Computed values

| Formula | Space group | Case | Functional | Closest potassium–sulfur distance, charge state +2 [Å] | off-centre displacement of the K atom at charge +2 [Å] | Closest potassium–sulfur distance, charge state +1 [Å] | off-centre displacement of the K atom at charge +1 [Å] |
|---|---|---|---|---|---|---|---|
| cubic CdS | F-43m | K dopant on a Cd site (K_Cd) | HSE06 hybrid DFT | 2.90 | 1.33 | 2.87 | 1.56 |